Calculations on a surface Ta atom (bonded to 5 N, and to Cl of the adsorbate; 0.5 Å below the adsorbate-free surface's top heavy atom) beside reacted SiMe3Cl (split into C3H9Si (on Ta) and Cl (on Ta)) on clean (100) facet of the cubic polymorph of TaN (distorted structure) (coverage 0.65 × 10¹⁴ cm⁻²) with r²SCAN on r²SCAN+rVV10 geometries (remark: the thin slab distorts; the surface is metastable, as it has a lower form; other products may be lower) yield a ground-state Bader charge of Ta of 1.99 e and a Bader charge on core-ionised Ta, counting the hole's positive charge of 1.49 e.